Simulation summary

beta-Ga2O3 in C2/m, no. 12, substitutional Ni impurity at the Ga site (Ni_{Ga}), charge -1, spin 1, on the Ga site with 6 O at a mean 2.00 Å, about Cs symmetry, nucleus: Ni with 6 O at 2.01 to 2.14 Å, part of the defect and with the most spin by r²SCAN on HSE06 geometries (remark: not checked against measurements) → CQ(⁶¹Ni) -8.06 MHz
diamond cubic Si in Fd-3m, no. 227, substitutional Ni (Ni_{Si}), charge +1, spin 1/2, about C3v symmetry, nucleus: Ni with 4 Si at 2.28 to 2.29 Å, part of the defect and with the most spin by PBEsol on HSE06 geometries (remark: not checked against measurements; sensitive to the k-mesh; rough, as it's sensitive to the k-mesh) → CQ(⁶¹Ni) -25.5 MHz